Computed values

Calculations on tetragonal ordered Hg<sub>0.5</sub>Zn<sub>0.5</sub>Te [P-4m2] with GGA-PBE yield an E<sub>f</sub> of -0.30 eV/atom.